Calculated properties

1. (101)-oriented alpha-cristobalite SiO<sub>2</sub> with a silanol number of 4.9 OH/nm2 (all single silanols), reaction O-AlMe2* + MeOH → O-AlMe(OMe)* + CH4 (co-reactant's ligand exchange; following O-H* + AlMe3 → O-AlMe2* + CH4; the grafted Al is bonded to one O and one OH of the surface), slab area 1.63 nm² per cell: transition-state theory on r2SCAN+rVV10 (remark: this method missed its lab check on barriers) log10 of the rate constant of crossing the barrier in s⁻¹ (from the adsorbed state, 100 °C) 3.0, log10 of the rate constant of crossing the barrier in s⁻¹ (from the adsorbed state, 200 °C) 4.9, log10 of the rate constant of crossing the barrier in s⁻¹ (from the adsorbed state, 300 °C) 6.2, log10 of the rate constant of crossing the barrier in s⁻¹ (from the adsorbed state, 400 °C) 7.0